Simulation summary

According to HSE, a neutral Si vacancy (site 4 of 4) in Zr3NbSi4C8 (Pm) (32-atom cell, from the pure elements) (remark: doubtful: it includes the strain energy of another functional's geometry) has a formation energy E_f of 3.9 eV. At the GGA-PBEsol level, the TbRu2P2(100) surface (I4/mmm) (6.0 Å thick) shows a total magnetic moment per atom of 1.2 μB/atom. According to SCAN+rVV10, a gallium atom occupying a tin lattice site (Ga_Sn) in ilmenite-type CaSnO3 (25% Ga substitution) has a net magnetic moment of the simulation cell (spin only) of 0.999 Bohr magnetons and a highest spin magnetic moment among all atomic sites of 0.161 Bohr magnetons. At the r2SCAN+SOC level, the (110) surface of MgZrRhIn (F-43m) (9.3 Å film) shows a surface formation energy of 1.5 J m-2.